DFT results

monoclinic FrAsSe3 in P21 was studied in r²SCAN+rVV10 shifted to the HSE06 gap, where its computed offset of the absorption onset above the band gap equals 0.01 eV, its E_onset (direct absorption, α = 10/μm) equals 2.42 eV, its coefficient of direct absorption for 589 nm light equals 0.00 per μm and its ideal PCE at 0.5 μm absorber thickness (direct transitions only) equals 19.0 %.